formula, space group, method, result
Ta4Ru5Zn, P4/mmm, DFT (r2SCAN), log moment slope with log volume 3.75; hydrostatic bulk modulus 243 GPa
Ag3Bi3ZrS8, R-3m, r2SCAN shifted to the HSE06 gap, calculated onset above band gap 0.63 eV; onset of direct absorption at 10 per μm 2.21 eV; direct absorption at 589 nm 3.6 per μm; efficiency of an ideal solar cell 0.5 μm thick by direct absorption 14.0 %
CuFe2Ti3(PO4)6, P1, r2SCAN+U, distance to the next valence band of its spin 0.83 eV; distance to the valence top of the other spin 0.28 eV
Ca2ScS3, P-3m1, DFT (r2SCAN), daylight through a 10 nm film 93 %; width of hyperbolic range 0.62 eV; mean interband ε2 from 800 to 2500 nm 4.8
Sc3NiIr2Sn3 intermetallic, "P-62m, No. 189", DFT (r2SCAN), plasma frequency 2.55 eV; rms Fermi velocity 4.92 ×10⁵ m/s; resistivity times mean free path 39.7 ×10⁻¹⁶ Ω m²; lowest plasma frequency 1.83 eV; highest plasma frequency 3.59 eV; resistivity times mean free path along best axis 24.7 ×10⁻¹⁶ Ω m²
Rh4Ga3Ge (rhodium gallium germanide), "P4/mmm, No. 123", DFT (r2SCAN), interband ε2 (3 eV) 13; interband ε2 (5 eV) 5.5
CaMgCu4, F-43m, DFT (r2SCAN), states at the Fermi level per eV per atom of its element (Ca 3d) 0.85; states at the Fermi level per eV per atom of its element (Cu 3d) 0.14
RaSc2(SeO3)4, "P-1, No. 2", DFT (r2SCAN), energy above hull 0.0 meV/atom; cohesive energy 4.81 eV/atom; density 4.43 g/cm³; formation energy with spin-orbit coupling -1.981 eV/atom